Calculated properties

InP, Si_In-H_i complex, charge +1, spin 1/2, about C3v symmetry, nucleus: P with 4 In at 2.55 to 2.56 Å, 8.67 Å from the atom with the most spin, mean of 3 alike by r2SCAN on HSE06 geometries (remark: this charge is never the stable one; the isotropic part lacks core polarization) → isotropic ³¹P hyperfine coupling constant 32.5 MHz, ³¹P dipolar HFC A_dip (A∥ = A_iso + 2A_dip) 4.96 MHz